Computed values

Pb4 Sn1 Te5 (space group R-3m)
functional: r2SCAN+rVV10
formation energy: -0.45 eV per atom

AgNaCu2Se2 (space group P-3m1)
functional: DFT (r2SCAN)
formation energy: -0.44 eV per atom